DFT results

Calculations on the tungsten molybdenum oxide WMo3O8 in Cmmm (on the lattice of WRu3O8) with PBEsol yield a density of states within about 0.4 eV of the Fermi energy of 0.453 states/eV per atom.